{"formula": "Na2PdS6", "sg": "I4/m", "xc": "HSE06", "computed bandgap [eV]": 1.8}
{"formula": "MgMnWBr7", "sg": "P2", "xc": "r2SCAN+U+rVV10", "net magnetization [μ_B/atom]": 0.0}
{"formula": "CoCrO3", "sg": "Pnma", "xc": "r2SCAN+U", "V/N [Å³ per atom]": 9}
{"formula": "Mg2In5Ga", "sg": "P4mm", "xc": "PBE", "computed bandgap [eV]": 0.0}
{"formula": "LaAgO2", "sg": "Pnnm", "xc": "r2SCANh", "computed minimum direct band gap [eV]": 3.30, "density ρ [g/cm³]": 7.04, "formation energy with respect to competing phases [meV atom⁻¹]": 128}
{"formula": "Ba2TaMoO6", "sg": "P4/mmm", "xc": "HSE06", "formation energy [eV/atom]": -2.8}
{"formula": "BaHfN2", "sg": "I-42d", "xc": "PBE", "V/N [Å³ per atom]": 19}
{"formula": "Na3MnAgBi2", "sg": "C2", "xc": "r2SCAN+rVV10", "V/N [Å³ per atom]": 26}